DFT results

Calculations on a M-yttrium tantalate(110) slab (space group C2/c) (14.2 Å film) with HSE06 yield an average nearest-neighbor distance of 1.952 angstrom, a vertical distance between the film's topmost and bottommost nuclei of 13.36 angstrom and a shortest interatomic distance of 1.838 angstrom.

With PBEsol, we obtain for a (001)-cut slab of intermetallic TaSn (about 11 Å thick, with Ga for the outermost Sn) an average nearest-neighbor distance of 2.739 angstrom, a vertical distance between the top and bottom atoms of 8.720 angstrom and a shortest interatomic distance between a substituted site and the remainder of the film of 2.712 angstrom.